Formula; Symmetry; Case; Method; net spin moment [Bohr magnetons per atom]
Sr2TiMoO6; I4/m; +2% biaxial strain in the (110) plane; r2SCAN meta-GGA; 0.2